DFT results

DFT-HSE06 predicts that Al4Fe3Mn2 (#164) (under 12 GPa pressure) (remark: doubtful) has a magnetic moment of 1.14 μB per atom.
PBEsol+SOC gives USn (P4/mmm) a magnetic moment of 0.90 μB per atom.
MS-PBEl predicts that CoNa5SeO2 (#123) has a magnetic moment of 0.22 μB per atom.
r²SCAN+rVV10 predicts that NiO (#87) (cell parameters taken from SnO) has a magnetic moment of 0.98 μB per atom.
optB88-vdW predicts that Mn3Co (#129) (remark: doubtful) has a magnetic moment of 0.01 μB per atom.
DFT-PBEsol gives Al5Mn2Sc (#139) a magnetic moment of 0.00 μB per atom.
rVV10 gives CuBa2F6 (#139) a magnetic moment of 0.11 μB per atom.
DFT-r2SCAN predicts that Fe3GaN (Cmcm) has a magnetic moment of 1.34 μB per atom.